Computed values

With r2SCAN+rVV10 on rescaled r2SCAN geometries, we obtain for interstitial S in Ni2Si (space group Pnma) (under 1 bar of S2, if no compound forms) (remark: not checked against measurements; the small cell strains the interstitial, raising its energy) a log10 of the sulfur solubility (atoms per host atom) at 100 °C of -56.3, a log10 of the sulfur solubility (atoms per host atom) at 400 °C of -33.6 and a log10 of the sulfur solubility (atoms per host atom) at 800 °C of -22.9.

Calculations on interstitial S in TaC (space group Fm-3m) (S takes a site of C and pushes that atom out, under 1 bar of S2, if no compound forms) with PBEsol on rescaled r2SCAN geometries (remark: not checked against measurements; the small cell strains the interstitial, raising its energy) yield a log10 of the sulfur solubility (atoms per host atom) at 100 °C of -89.1, a log10 of the sulfur solubility (atoms per host atom) at 400 °C of -51.3 and a log10 of the sulfur solubility (atoms per host atom) at 800 °C of -33.8.

With r2SCAN+rVV10 on rescaled r2SCAN geometries, we obtain for S bound to a monovacancy in Pt (space group Fm-3m) (vacancies in equilibrium, under 1 bar of S2, if no compound forms) (remark: not checked against measurements; run without spin, though r2SCAN would give the crystal moments) a log10 of the sulfur solubility (atoms per host atom) at 100 °C of -9.7, a log10 of the sulfur solubility (atoms per host atom) at 400 °C of -7.1 and a log10 of the sulfur solubility (atoms per host atom) at 800 °C of -5.8.